Calculated properties

Q: What does optB88-vdW//r²SCAN+rVV10 give for tetrakis(dimethylamido)hafnium adsorbed on a full inhibitor layer of hexanethiol (bound by HexSH → C6H13S* + ½ H2; 6.1 per nm²), less one molecule per cell, on clean W(110) (1.48 nm² cell) (remark: not checked against measurements; the reference layer relaxed to a lower form)?
A: The molecular adsorption energy (negative if bound) is -1.03 eV.

Q: What does HSE06 give for a H-for-N substitution in AlN (with the pure elements as reservoirs) (remark: not checked against measurements)?
A: The formation energy with Fermi level in mid gap is 5.23 eV, the most stable charge with Fermi level in mid gap is 2 e, the formation energy with Fermi level at valence band top (charge +2) is -0.37 eV, the formation energy with Fermi level at valence band top (charge 0) is 5.96 eV, the formation energy with Fermi level at valence band top (charge -1) is 10.81 eV and the formation energy with Fermi level at valence band top (charge -2) is 15.99 eV.

Q: What does r2SCAN give for a Ti-for-In substitution in ZnInGaO4 in R3m (ordered model, charge +1)?
A: The distance from Ti to O (the 3 nearest O) is 1.96 Å, the stretching force constant between Ti and O (the 3 nearest O) is 4.8 eV/Å², the distance from Ti to O (the 4th to 6th nearest O) is 2.07 Å and the stretching force constant between Ti and O (the 4th to 6th nearest O) is 0.8 eV/Å².

Task: estimate the HSE06 on r²SCAN+rVV10 geometries result for a 4-layer stack of BN in Ab Bc Ab Bc stacking (sites lettered from the bottom, anions in capitals) (remark: not checked against measurements).
Answer: calculated band gap 5.68 eV

Q: What does PBEsol (partly with r²SCAN force constants) + T-matrix give for a Ge-for-C substitution in 3C-SiC (charge +2, 2 unpaired electrons) (remark: not checked against measurements; the defect's scattering is probably a little low; a weak resonance can come from the cell's size; leaves out scattering by the defect's spin or reorientation; rough, as its electronic state depends on the k-points)?
A: The resonant phonon-scattering frequency is 4.3 THz.

Task: estimate the r2SCAN result for a Zn atom (neighbours O at 1.88, 1.93 and 2.04 Å; H at 1.74 Å; nearest metal Zn at 2.96 Å; 1.74 Å from the defect) at interstitial H (charge 0; as H on metal; nearest metals Zn at 1.7 Å, Zn at 1.7 Å, Ga at 2.8 Å, Zn at 2.8 Å and Zn at 3.1 Å) in a-InGaZnO (In:Ga:Zn = 1:3:6) (remark: a learned potential made the glass; the structure isn't a minimum in HSE06; this form is never the stable one in HSE06).
Answer: net s spin on the atom (in its PAW sphere) -0.013 electrons, net p spin on the atom (in its PAW sphere) 0.009 electrons and net d spin on the atom (in its PAW sphere) 0.075 electrons

Task: estimate the ωB97M(2) with measured sublimation enthalpies and rev-vdW-DF2's formation energy of the solid result for the reaction 3 Rh(acac)3(g) + 2 Si2H6(g) → Rh3Si4(s) + 9 CH3CCH(g) + 9 CH2CO(g) + 3/2 H2(g) + 9 H2O(g) (acac: acetylacetonate) (remark: the same calculation in ωB97M-V missed its lab check).
Answer: reaction enthalpy at 298 K 18.71 eV

Q: What does r²SCAN on r²SCAN+rVV10 geometries give for Mg in place of Al paired with Hf in place of Al at the 180° domain wall on (21-30) in wurtzite AlN (an IDB* with a kink every 2½ cells, whose step moves those kinks, charge 0, defect at (0.333, 0.667, 0) and (-0.333, 0.333, -0.5) of the non-polar parent's cell, one defect per 82 Å² of wall) (remark: not checked against measurements)?
A: The highest overall climb for the wall to pass the defect (easier direction) is 1.120 eV, the highest overall climb for the wall to pass the defect (harder direction) is 1.236 eV and the barrier for the same area of wall without the defect is 1.027 eV.

Q: What does HSE06 on r²SCAN geometries give for an O atom (bonded to 2 In and 2 Zn; 2.76 Å from the defect) at an O vacancy holding two H (charge +2; as one H on metal and a hydroxyl; the missing O was bonded to 1 In, 1 Ga and 1 Zn; nearest metals Zn at 1.7 Å, Ga at 2.0 Å, In at 2.8 Å, Zn at 3.3 Å and Zn at 3.3 Å) in a-InGaZnO (In:Ga:Zn = 5:1:6) (remark: such values missed their lab check; a learned potential made the glass)?
A: The quadrupole coupling C_Q of ¹⁷O is 2.15 MHz.

Q: What does transition-state theory on rev-vdW-DF2//r²SCAN+rVV10 give for the reaction Si2H6(g) → SiH3* + SiH3* (dissociative adsorption) at the two atoms of one dimer (bare Si and bare Si) on Si(001)-(2×1) with H on the surrounding sites and one subsurface Sn atom right under the reaction site (2.36 nm² cell) (remark: r2SCAN+rVV10 missed its lab check on barriers)?
A: The log10 of the rate of crossing the barrier in s⁻¹ (from the gas at 1 Torr, per free site, 400 °C) is 0.9, the log10 of the rate of crossing the barrier in s⁻¹ (from the gas at 1 Torr, per free site, 600 °C) is 1.2, the log10 of the rate of crossing the barrier in s⁻¹ (from the gas at 1 Torr, per free site, 800 °C) is 1.5, the log10 of the rate of crossing the barrier in s⁻¹ (from the gas at 1 Torr, per free site, 1000 °C) is 1.7, the log10 of the rate constant of crossing the barrier in s⁻¹ (from the adsorbed state, 400 °C) is 8.8 and the log10 of the rate constant of crossing the barrier in s⁻¹ (from the adsorbed state, 600 °C) is 9.7.

Q: What does HISS + one-dimensional multiphonon theory with HSE06 coupling give for H in an interstitial position adjacent to H in an interstitial position in m-HfO2 (net spin 1 μB at charge -1 and 0 μB at charge -2, in a metastable form at charge -1) (remark: one charge is never the lowest (negative U); it has rearranged away from the named sites; the pair isn't bound at some charges; the host also self-traps holes; from an extrapolated curve; other routes probably dominate; depends on where the coupling is taken; such values missed their lab check badly, and real capture can be far faster)?
A: The direct multiphonon capture cross-section at 300 K (hole capture at charge -2) is 1.5e-18 cm².

Q: What does RPBE ΔSCF on r²SCAN+rVV10 geometries give for an O atom (bonded to C, and to Ru of the surface) of intact adsorbed CF3COOH on (2×2)-O_hcp/Ru(0001) at θ_O = 0.25 (coverage 0.99 per nm²) (remark: its lab check passed, but had no case like this)?
A: The core-level O 1s binding energy (from the Fermi level, calibrated to one measured line) is 532.20 eV.

Q: What does PBE0-D3(BJ)/SMD//B3LYP-D4 with 12 explicit outer waters give for the acid dissociation [Ce(C2HO4)(H2O)7]²⁺ ⇌ [Ce(C2O4)(H2O)6]⁺ + H2O + H⁺ in water (ligand, in any protonation state: oxalate) (remark: the same calculation in ωB97M-V/SMD missed its lab check; the method's mean absolute error on like measurements is 2.2 log units)?
A: The pKa at 25 °C is -1.4.

Q: What does DD-PBE0 on HSE06 geometries give for an O-for-N substitution adjacent to a Mg-for-Si substitution in β-Si3N4 (charge +1, spin 1, on the N site with 3 Si at a mean 1.74 Å, about C1 symmetry, nucleus: Si with 4 N at 1.71 to 1.74 Å, 4.12 Å from the atom with the most spin) (remark: the isotropic part lacks core polarization)?
A: The isotropic ²⁹Si hyperfine coupling a is 13.4 MHz and the axial ²⁹Si hyperfine coupling b (A∥ = a + 2b) is 0.24 MHz.

Task: estimate the RPBE//r²SCAN+rVV10 result for the reaction Si2H6(g) → Si2H5* + H* (dissociative adsorption) at two neighbouring rebonded atoms at a step's foot (bare Si and bare Si) on otherwise H-passivated Si(001)-2×1 surface with rebonded SB steps (4.73 nm² cell) (remark: r2SCAN+rVV10 missed its lab check on barriers).
Answer: activation barrier (from the adsorbed state) 0.02 eV, transition-state energy (relative to the separated reactants) 0.25 eV, reverse barrier 2.16 eV and overall barrier (largest rise from any state to a later one) 0.25 eV

Q: What does PBE0-D3(BJ)//ωB97X-D3(BJ) give for gaseous InMe3(NMe3) (name: trimethyl(trimethylamine)indium) (remark: not checked against measurements; the ion is at best metastable)?
A: The anion vertical detachment energy (the anion is in loosely held pieces) is 1.08 eV.

Q: What does r²SCAN ΔSCF give for a N self-interstitial in GaN (charge +3, atom: Ga with 3 N at 1.87 to 1.88 Å, 2.5 Å from the defect) (remark: such values missed their lab check, which had only other elements)?
A: The core-level Ga 2p binding-energy shift (relative to the perfect crystal) is 2.04 eV, the initial-state part of the Ga 2p shift (relative to the perfect crystal) is 2.13 eV and the final-state (screening) part of the Ga 2p shift (relative to the perfect crystal) is -0.09 eV.

Task: estimate the harmonic transition-state theory on optB88-vdW//rev-vdW-DF2 result for the reaction (MeCp)* + O* → cyclo[C(CH2)CHCHCHCH]* + OH* on Rh(211) (remark: the same calculation in rev-vdW-DF2 missed its lab check on barriers).
Answer: log10 of the forward rate constant in s⁻¹ (200 °C, per site at unit coverages) 2.2, log10 of the forward rate constant in s⁻¹ (300 °C, per site at unit coverages) 4.0, log10 of the forward rate constant in s⁻¹ (400 °C, per site at unit coverages) 5.2 and log10 of the backward rate constant in s⁻¹ (300 °C, per site at unit coverages) 0.6

Task: estimate the rev-vdW-DF2 result for P in place of one Ni atom 1.6 Å below the Ni/Si-terminated NiSi(010) surface (axes b < a < c, P relaxes off the site) (remark: this method missed its lab check on pure metals; a host atom moved far off its site; metastable, as the impurity lies over 1 eV lower away from the site).
Answer: substitution energy (P taken from gaseous PH3 minus 3/2 H2, Ni returned to ferromagnetic solid Ni) 1.51 eV and segregation energy (from the like site 5.0 Å deep, negative if this site is favored) -1.09 eV

Q: What does r²SCAN+rVV10 give for PhSH adsorbed on bare Mo(110) (coverage 0.89 per nm², intact) (remark: at best metastable, as a reacted form is lower in r2SCAN+rVV10)?
A: The shortest bond from adsorbate C to surface Mo is 2.19 Å, the shortest bond from adsorbate S to surface Mo is 2.43 Å, the largest change in C-C bond length on adsorption is 0.077 Å, the largest change in S-H bond length on adsorption is 0.043 Å and the largest change in C-H bond length on adsorption is 0.021 Å.

Q: What does RPBE//rev-vdW-DF2 give for the reaction cyclo[CH2CH2CH2CH2CH]* → cyclo[CH2CH2CH2CHCH]* + H* on Si-terminated NiSi2(111)?
A: The activation barrier from the adsorbed reactant is 1.52 eV.

Q: What does HSE06 give for a near-interface V_O at the 4H-SiC(1-100)/SiO2 interface (4.6 Å into the amorphous SiO2 from interface 2, at a site bonded to 2 Si) (remark: one site in one model; not converged with the cell's size; this method missed its lab check)?
A: The effective correlation energy U (charge +1) is 0.39 eV.

Q: What does r²SCAN+rVV10 give for wurtzite AlN alloyed with Mg and Ge at 4.17% and 4.17% of the cation sites, respectively (stress-free, one quasi-random Al44Mg2Ge2N48 cell)?
A: The density is 3.390 g/cm³, the effective polar phonon frequency (perpendicular to c) is 669 cm-1 and the effective polar phonon frequency (along c) is 615 cm-1.

Q: What does transition-state theory on ωB97M-V//r²SCAN+rVV10 (no better than guessing on published processes) give for the initial uptake of PH3 with no inhibitor on Si0.5Ge0.5(100)-(2×1), with one H on each dimer atom versus amorphous SiO2 with 4.1 OH per nm² (precursor at 10 Pa) (remark: r2SCAN+rVV10 missed its lab check on sticking probabilities; first steps on ideal surfaces, not a film's selectivity; one patch of a glass that a learned potential made; the limits are for a further step that takes 1 s or no time; the slab has a lower form; this approach missed its lab check on selectivity)?
A: The lower limit of log10 of the uptake rate on H-terminated SiGe over that on SiO2 (400 °C) is 3.3, the lower limit of log10 of the uptake rate on H-terminated SiGe over that on SiO2 (500 °C) is 2.6, the lower limit of log10 of the uptake rate on H-terminated SiGe over that on SiO2 (600 °C) is 1.1, the upper limit of log10 of the uptake rate on H-terminated SiGe over that on SiO2 (400 °C) is 6.3, the upper limit of log10 of the uptake rate on H-terminated SiGe over that on SiO2 (500 °C) is 6.8 and the upper limit of log10 of the uptake rate on H-terminated SiGe over that on SiO2 (600 °C) is 6.6.

Q: What does r²SCAN+rVV10 give for the reaction Si-C + HCl → Si-Cl + H-C of one molecule with one Si-C bond in hydrogenated amorphous silicon carbonitride (a-SiCN:H, 39 at.% H, Si36N22C28H54 cell) (at one 1.85 Å bond picked as typical, with the attacked Si bonded to 1 H, 1 N and 2 C, and the leaving C to 1 H and 3 Si at angles of 106°, 110° and 116° to the bond, at the transition state) (remark: the glass is a bond-switching model; the highest of 2 saddles)?
A: The Bader charge of the attacked Si is 2.79 e, the Bader charge of the leaving C is -1.69 e, the Bader charge of the molecule's Cl is -0.73 e and the Bader charge of the transferred H is 0.06 e.

Q: What does r2SCAN give for SrPtIn in Pnma (r2SCAN structure, axes b < a < c)?
A: The ballistic conductance per area (across the (001) plane) is 0.311 ×10¹⁵ S/m², the ballistic conductance per area (across the (100) plane) is 0.341 ×10¹⁵ S/m², the ballistic conductance per area (across the (010) plane) is 0.500 ×10¹⁵ S/m², the ballistic conductance per area (across the (110) plane) is 0.485 ×10¹⁵ S/m², the ballistic conductance per area (across the (101) plane) is 0.329 ×10¹⁵ S/m² and the ballistic conductance per area (across the (011) plane) is 0.465 ×10¹⁵ S/m².

Q: What does r²SCAN+rVV10 give for polar Pca2₁ Hf0.5Zr0.5O2 containing Y on 12.5% of cation sites together with compensating O-site vacancies on 3.12% of O sites (stress-free, one quasi-random Hf14Zr14Y4O62 cell, single domain, axis 1 the long one and 3 along the polarization as counted from fluorite) (remark: not checked against measurements)?
A: The elastic constant C11 is 337 GPa, the elastic constant C22 is 382 GPa, the elastic constant C33 is 386 GPa, the elastic constant C23 is 133 GPa, the elastic constant C13 is 117 GPa and the elastic constant C12 is 147 GPa.

Task: estimate the rev-vdW-DF2 result for one germanium atom incorporated on the molybdenum sublattice of tetragonal MoSi2 at 1.1 Å below the silicon-terminated (112) face (Ge relaxes off the site) (remark: metastable, as the impurity lies lower away from the site).
Answer: height of Ge above the clean surface's top atoms 1.15 Å, displacement of Ge from the lattice site 2.38 Å, distance from Ge to the nearest Si 2.45 Å, Bader charge of Ge 0.06 e and largest displacement of a host atom 0.55 Å

Q: What does harmonic transition-state theory on rev-vdW-DF2 give for the reaction CoF* → Co* + F* on the Co/Si-terminated CoSi(100) surface (remark: this method missed its lab check on barriers; the saddle has no imaginary mode on a rigid slab)?
A: The log10 of the forward rate constant in s⁻¹ (200 °C) is 8.0, the log10 of the forward rate constant in s⁻¹ (300 °C) is 8.8, the log10 of the forward rate constant in s⁻¹ (400 °C) is 9.5 and the log10 of the backward rate constant in s⁻¹ (300 °C, per site at unit coverages) is 8.5.

Task: estimate the a collision-limit estimate on PBE0-D3(BJ) result for the gas-phase reaction ScCl2(NEt2) → ScCl2 + NEt2 (remark: not checked against measurements).
Answer: log10 of an upper bound on the high-pressure rate constant in s⁻¹ (200 °C) -20.6, log10 of an upper bound on the high-pressure rate constant in s⁻¹ (300 °C) -13.6 and log10 of an upper bound on the high-pressure rate constant in s⁻¹ (400 °C) -8.7

Task: estimate the LAK on r²SCAN geometries result for a Ga atom (bonded to 5 O; 3.62 Å from the defect) at interstitial H (charge -1; as H on metal; nearest metals Zn at 1.6 Å, Ga at 1.8 Å, Ga at 2.7 Å, Ga at 3.4 Å and Ga at 3.4 Å) in a-InGaZnO (In:Ga:Zn = 1:4:1) (remark: such values missed their lab check; a learned potential made the glass; usually not the lowest form at this charge).
Answer: quadrupole coupling C_Q of ⁷¹Ga -18.3 MHz

Task: estimate the PBEsol ΔSCF on HSE06 geometries result for a Hf atom (bonded to 7 O at 2.04 to 2.43 Å; 2.5 Å from the defect's centre; 0.7 Å into the monoclinic HfO2 from the interface) at interstitial H (charge +1; 0.4 Å into the amorphous SiO2 from the interface) in a stack of monoclinic HfO2(001) on amorphous SiO2 (remark: atoms' shifts narrowly missed their lab check; one small model of the interface; the frozen core made Hf's shifts 21% too large in test molecules).
Answer: core-level Hf 4f binding-energy shift (relative to the same atom without the defect) 0.68 eV, initial-state part of the Hf 4f shift (relative to the same atom without the defect) 0.69 eV and final-state (screening) part of the Hf 4f shift (relative to the same atom without the defect) -0.01 eV